Computed values

orthorhombic PtSi [Pnma], (100) surface, 13.9 Å film by DFT-PBEsol → average distance from each atom to its closest neighbor 2.396 angstrom, film thickness t from the outermost nuclear positions 12.97 angstrom, shortest interatomic distance 2.345 angstrom
(110)-oriented CrTiN2 surface [P4/mmm], 6.3-Å-thick slab by DFT-PBE → average distance from each atom to its closest neighbor 2.063 angstrom, film thickness t from the outermost nuclear positions 4.281 angstrom, shortest interatomic distance 1.981 angstrom
(100)-oriented ordered Hf0.5Zr0.5O2 surface [I-4m2], 6.0-Å-thick slab by DFT-PBE → average distance from each atom to its closest neighbor 1.998 angstrom, film thickness t from the outermost nuclear positions 4.859 angstrom, shortest interatomic distance 1.912 angstrom
Sb2OS2 [P4/nmm], 2D sheet, 2L by PBE+D3(BJ) → average distance from each atom to its closest neighbor 2.422 angstrom, z_max − z_min of the atomic positions 23.88 angstrom, avg. interlayer spacing 13.44 angstrom